Task: estimate the one-shot HSE06 on r2SCAN+rVV10 orbitals and geometries result for an unsupported (111) nanosheet comprising 6 cationic layers of orthorhombic Pca21-ZrO2 (polar axis c, with 1 × (OH⁻ added on the positive face and H⁺ added on the negative face), doped with 1 La for Zr and 1 interstitial H per 46 Å² cell, dopants in the outermost cation layer at the polarization's positive face) (remark: not checked against measurements).
Answer: solution energy (taking up hexagonal La2O3 and H2O and giving off monoclinic ZrO2) -2.134 eV per La

Q: What does LDA on r2SCAN+rVV10 geometries give for a free-standing (001) film of 6 cation layers cut from monoclinic (P21/c) Hf0.5Zr0.5O2 (Hf and Zr in alternate planes, 2×1 cell, bare, doped with 1 La for Hf and 1 interstitial H per 53 Å² cell, dopants in the outermost cation layer at the face with the lower vacuum level before doping) (remark: not checked against measurements)?
A: The solution energy (taking up hexagonal La2O3 and H2O and giving off monoclinic HfO2) is -2.607 eV per La and the change on doping in the vacuum-level step (face with the higher vacuum level before doping minus face with the lower vacuum level before doping) is 0.53 eV.